First-principles data

1. acetic acid adsorbed on bare NiSi(010), in the setting Pnma, whose b is the shortest axis, undissociated, 0.89 molecules/nm²: rev-vdW-DF2 (remark: not checked against measurements; the thin slab distorts; the surface is metastable, as it has a lower form; at best metastable, as a reacted form is lower in r2SCAN+rVV10) adsorbate binding energy Eb (more negative = stronger binding) -1.63 eV
2. H-terminated Si(110) (one H per top Si atom) with 0.8 H per nm² replaced by F, in-plane supercell area: 1.25 nm2: HSE06//r2SCAN+rVV10 (remark: r2SCAN+rVV10 missed its lab check on level shifts) VBM of the upper half of the slab vs. vacuum -5.20 eV, conduction band edge of the slab's upper half on the absolute (vacuum) scale -3.55 eV
3. Al in place of one N atom 0.8 Å below the N-terminated ε-TaN(10-11) surface, Al relaxes off the site: rev-vdW-DF2 vertical position of Al above the clean surface's outermost atoms 0.63 Å, off-site relaxation distance of aluminum 1.62 Å, nearest Al–N separation 1.98 Å, q_Bader(Al) 0.49 e, maximum atomic displacement d_max in the host 0.20 Å
4. hydroxylated α-cristobalite SiO2(101) (single silanols, 4.9 OH/nm²), Hf atom (in Cl3H2HfO3Si; bonded to O and 3 Cl, and to O of the surface) of the adsorbed product of the step Si-O-H* + HfCl4 → Si-O-HfCl3* + HCl (earlier: SiCl4 binds at O-H and loses Cl as HCl, then H2O replaces the grafted group's Cl with OH, releasing HCl (three times)), areal coverage of 0.61 per square nanometer: r2SCAN ΔSCF on r2SCAN+rVV10 geometries (remark: not checked against measurements; the product may have lower forms; less sure for a transition metal in a compound) shift in Hf 4f7/2 core ionisation energy relative to hafnium attached to 4 Cl in HfCl4 gas -1.22 eV, Hf 4f7/2 XPS shift due to initial-state effects, relative to Hf with 4 bonded Cl neighbors in HfCl4 vapor -0.66 eV, screening contribution to the Hf 4f7/2 binding energy shift with respect to Hf bound to 4 Cl atoms in gaseous HfCl4 -0.56 eV
5. a-InGaZnO4 at a low density of 5.24 g/cm³, In atom (bonded to 5 O; 3.31 Å from the defect) at an O vacancy holding one H (charge +1; as H on metal; the missing O was bonded to 2 Ga and 1 Zn; nearest metals Ga at 1.9 Å, Zn at 2.7 Å, Ga at 3.1 Å, Zn at 3.2 Å and Ga at 3.3 Å): r2SCAN meta-GGA (remark: not checked against measurements; a learned potential made the glass; without the cell's charged background, about 0.2 eV higher per unit of positive charge; with the core hole its sign may differ) initial-state indium 1s core-electron binding energy minus its mean value in the film without defects 0.73 eV, In 1s binding energy shift in the initial-state approximation, relative to the same atom without the defect 0.06 eV
6. monoclinic O2Zr, La_Zr, charge 0, spin 1/2, about C1 symmetry, nucleus: Zr with 7 O at 2.06 to 2.26 Å, 6.83 Å from the atom with the most spin: r2SCAN on HSE06 geometries (remark: a lower, rearranged state exists; the isotropic part lacks core polarization; in a test radical the isotropic part was over 25% off the all-electron value) axial hyperfine parameter b of ⁹¹Zr (defined by A∥ = a + 2b) -0.41 MHz
7. InSb-I, Ga_In: HSE06 hybrid DFT (remark: this method missed its lab check) only stable charge state 0.00 e
8. cubic Cu (space group #225), W_Cu-B_i pair, supercell with 108 lattice sites: r2SCAN meta-GGA (remark: not checked against measurements; the lone B has another site of nearly the same energy; only an order of magnitude, with no vibrational entropy) log10 of the equilibrium association constant K = [XY]/([X][Y]) in dilute solution at 100 °C (pair and free-solute concentrations per host atom) 8.7, log10 of the equilibrium association constant K = [XY]/([X][Y]) in dilute solution at 400 °C (pair and free-solute concentrations per host atom) 5.3
9. the gas-phase reaction SnH3(NH2) → SnH2(NH2) + H: ωB97M-V//PBE0-D3(BJ) ΔH_diss(298 K) of the bond 303.8 kJ/mol, reaction Gibbs free energy at 298 K and 1 bar 271 kJ/mol, reaction Gibbs free energy at 500 K and 1 bar 247 kJ/mol, reaction Gibbs free energy at 700 K and 1 bar 223 kJ/mol
10. O vacancy with added F near the amorphous Al2O3/amorphous InGaZnO4 interface, depth in a-Al2O3 = 0.4 Å, relative to interface 2: HISS (remark: one site in one model; not checked against measurements) F binding energy at fixed charge state q = +1 (free-atom reference, positive = bound) 6.59 eV
11. Hf(CH3)2Cp adsorbed on Si-terminated HfSi(210) (axes b < c < a): optB88-vdW//rev-vdW-DF2 (remark: the same calculation in rev-vdW-DF2 missed its lab check) formation energy w.r.t. Hf(s) + CH4(g) + H2(g) 3.95 eV
12. SiH2Cl2 adsorbed on Si-terminated ZrSi2(021) (axes c < a < b): rev-vdW-DF2 d_min(Si–Zr), adsorbate Si to surface Zr 3.31 Å, d_min(H–Zr), adsorbate H to surface Zr 2.12 Å, longest Cl-Si bond length in the adsorbate 2.06 Å, longest Si-H bond length in the adsorbate 1.52 Å